DFT-PBEsol predicts that α-Li3N has a lowest ω_opt(Γ) (< 0 if imaginary) of -96.72 1/cm.
mBEEF predicts that Hf3Zr3PdSb2 (P-62m) has a V/N of 21.0 Å3/atom.